Simulation summary

| Compound | Symmetry | System | Theory | Remark | Surface energy [J m⁻²] |
|---|---|---|---|---|---|
| cubic Ca4Al6O12Te(1 0 0) surface | #217 | - | r²SCAN | - | 1.66 |
| orthorhombic yttrium nickelate (YNiO3) | #62 | (1 0 0) surface plane | r²SCAN | - | 1.59 |
| rhombohedral V7W(11-20) surface | #166 | - | r²SCAN | - | 2.63 |
| orthorhombic C2ONSF(1 0 1) surface | #29 | - | r2SCAN+D4 | - | 0.12 |
| C14 TiZn2 | P63/mmc | (21-30) surface | r²SCAN | - | 1.83 |
| rhombohedral Ca3Mg2Ni13(10-11) surface | #166 | - | r²SCAN | - | 1.57 |
| orthorhombic Ti10Ga3Sb3(0 1 1) surface | #42 | - | r²SCAN | - | 1.76 |
| tetragonal Cr3GeN(1 1 0) surface | #113 | - | r²SCAN | - | 1.38 |
| monoclinic SrTi3O7(1 0 1) surface | #11 | - | r²SCAN | - | 0.66 |
| monoclinic calcium orthotellurate (Ca3TeO6) | #14 | (1 1 -3) surface plane | r2SCAN+rVV10 | - | 1.51 |
| monoclinic Cu2Al6O5(BO3)4(1 0 -1) surface | #8 | - | r²SCAN | may be polar | 0.95 |
| hexagonal SrCaP2(10-11) surface | #189 | - | r²SCAN | - | 0.86 |
| orthorhombic tetracalcium aluminoferrite (Ca2FeAlO5) | #46 | (1 0 1) surface plane | r²SCAN | may be polar | 1.42 |
| orthorhombic SrMgO2(3 0 2) surface | #62 | - | r²SCAN | - | 1.16 |
| cubic ScAu2In(2 1 1) surface | #225 | - | r²SCAN | - | 1.12 |
| orthorhombic Ba4In6O13(1 0 0) surface | #45 | - | GGA-PBEsol | - | 0.82 |
| hexagonal Ta3AlC2(10-11) surface | #194 | - | r²SCAN | - | 2.53 |
| tetragonal Ti2NbZn(0 0 1) surface | #139 | - | r²SCAN | - | 1.91 |
| LiCaFeN2 | P21/c | (102) surface | r²SCAN | - | 0.97 |
| hexagonal CrNb4S8(0001) surface | #194 | - | r2SCAN+rVV10 | - | 0.85 |
| monoclinic Ca2Mg(BO3)2(0 0 1) surface | #12 | - | r²SCAN | - | 0.73 |
| trigonal TaMn3(11-20) surface | #156 | - | r²SCAN | - | 2.22 |
| orthorhombic HfTa3Si2(0 0 1) surface | #42 | - | r²SCAN | - | 2.97 |
| monoclinic Zn2Sn2SbP3(1 0 0) surface | #5 | - | r²SCAN | - | 0.68 |
| Co5Ir3 | C2/c | (20-1) surface | r²SCAN | - | 2.20 |
| orthorhombic AgMg2AlSe4(1 2 0) surface | #31 | - | r²SCAN | - | 0.43 |
| hexagonal Te2Se(11-20) surface | #186 | - | r2SCAN+rVV10 | - | 0.29 |
| orthorhombic Ba3ZnO4(1 0 1) surface | #62 | - | r²SCAN | - | 0.63 |
| schafarzikite-type NiSb2O4(1 0 0) surface | - | - | r2SCAN+U | - | 0.49 |
| triclinic NaHoCl4(1 1 1) surface | #2 | - | r2SCAN+rVV10 | - | 0.26 |
| hexagonal Hf3Te4(12-30) surface | #176 | - | r²SCAN | perhaps lowered by a distortion | 0.69 |
| tetragonal Fe8Co(3 1 0) surface | #139 | - | r²SCAN | - | 2.61 |